GAM run on monoclinic La₂NiGaO₆ (#12), spins alternating (110) planes finished: magnetization M = 0.00 Bohr magnetons per atom
BEEF-vdW run on monoclinic Ni₄Mo₃WO₁₆ (#5) finished: mean atomic volume = 11.0 Å^3/atom